Computed values

When diffusion of the pair of substitutional Cl and a vacancy on Si sites along the (103)[010] symmetric tilt grain boundary in C11b WSi2 is calculated with RPBE (remark: not checked against measurements), the migration activation energy Ea,m parallel to [010] is 2.47 eV, the migration activation energy Ea,m parallel to [-301] is 2.86 eV, the minimum migration barrier over directions, relative to the bulk value is 1.11 eV and the migration barrier in the easiest direction minus the bulk's, plus the segregation energy is -0.50 eV. We ran optB86b-vdW on r2SCAN geometries on vacancy-assisted Mn migration in niobium mononitride (P-6m2) (replacing nitrogen, with a nitrogen-site vacancy as its partner) (remark: not checked against measurements; an upper bound; a lower path may be missing; activation energies built on it missed their lab check) and found that its barrier to migration parallel to the (001) plane is 3.20 eV, its Em (3D), upper bound is 4.98 eV and its peak energy of the highest impurity–vacancy exchange step, measured from the most strongly bound impurity–vacancy pair is 2.36 eV. When the Ni vacancy on Ni/Si-terminated δ-Ni2Si(011) (ideal cut, lowest-energy termination) is calculated with DFT-PBEsol (remark: the same calculation in r2SCAN missed its lab check on pure metals' adatoms; a lower path may exist; may depend on the cell's size; may not be converged with the cell's size; this ideal face wouldn't be stable in equilibrium), the barrier height for migration along the [100] direction is 1.53 eV and the activation energy for migration across [100] is 1.42 eV. When vacancy-assisted Zn migration in tungsten carbide (P-6m2) (replacing tungsten, with a tungsten-site vacancy as its partner) is calculated with optB86b-vdW on r2SCAN geometries (remark: not checked against measurements; activation energies built on it missed their lab check), the barrier to migration parallel to the (001) plane is 3.22 eV, the Em (3D), upper bound is 4.16 eV and the peak energy of the highest impurity–vacancy exchange step, measured from the most strongly bound impurity–vacancy pair is 1.17 eV. When Ag hopping between interstitial positions in cubic yttrium(III) oxide (Ia-3) (path: the lowest for long-range travel, charge +1) is calculated with DFT-r2SCAN (remark: not checked against measurements), the activation energy for migration is 0.52 eV. When vacancy-assisted Ni migration in iridium monosilicide (Pnma) (substitutional on the Si site, paired with a Si vacancy, b < a < c setting) is calculated with RPBE on r2SCAN geometries (remark: not checked against measurements; an upper bound; activation energies built on it missed their lab check), the energy barrier for migration parallel to [010] is 0.52 eV, the Em (3D), upper bound is 1.51 eV and the peak energy of the highest impurity–vacancy exchange step, measured from the most strongly bound impurity–vacancy pair is 0.31 eV. We ran DFT-PBEsol on diffusion of the pair of substitutional S and a vacancy on Al sites along the Σ3 (111)[1-10] symmetric tilt grain boundary in CsCl-type RhAl (remark: not checked against measurements) and found that its migration activation energy Ea,m parallel to [1-10] is 1.46 eV, its migration activation energy Ea,m parallel to [11-2] is 1.46 eV, its minimum migration barrier over directions, relative to the bulk value is -0.66 eV and its migration barrier in the easiest direction minus the bulk's, plus the segregation energy is -2.68 eV. We ran RPBE on r2SCAN geometries on In hopping between interstitial positions in titanium monosilicide (Pnma) (setting with b shortest and a longest) (remark: not checked against measurements) and found that its energy barrier for migration parallel to [100] is 2.05 eV, its barrier to long-range 3D migration is 2.65 eV, its transition-state solution energy of In, highest saddle, vs. elemental bulk In is 7.73 eV, its true interstitial energy above the ground-state configuration on a host lattice site is 1.79 eV and its migration barrier for purely interstitial diffusion, without occupying a host lattice site is 0.85 eV.